Q: What does r²SCAN+rVV10 give for 2L-CdI2 (SG 166)?
A: The work of separation is 0.194 J m⁻², the tangential stiffness is 8.6 GPa/nm and the interlayer distance between facing atomic planes is 3.473 Å.

Q: What does r²SCAN+rVV10 with HSE06 band edges give for Pm-3m HfRu(100) on C2/m Al2O3(100) (remark: this method failed a lab check: a barrier's change between two metals on one substrate)?
A: The n-SBH is 1.30 eV and the p-SBH is 5.34 eV.

Q: What does r²SCAN give for amorphous P2Zr2O9 on GaN (remark: a learned potential made the glass)?
A: The gate insulator density ρ_ins is 3.295 g/cm3 and the ε_inf (insulator) is 2.894.

Q: What does a dielectric-dependent hybrid + SOC give for the BiScO3/Sr0.5Ba0.5TiO3 heterojunction on a (001) BiScO3 substrate?
A: The VBO (BiScO3 − Sr0.5Ba0.5TiO3) is 0.538 eV, the calculated band gap E_g of BiScO3 is 3.488 eV and the calculated band gap E_g of Sr0.5Ba0.5TiO3 is 3.171 eV.